First-principles data

r2SCAN+rVV10 gives CeNdO2Br2 (P4mm) a heat of formation of -3.2 eV per atom.
r2SCAN meta-GGA gives a random alloy of Sr0.969Cr0.031O (Fm-3m) a heat of formation of -2.9 eV per atom.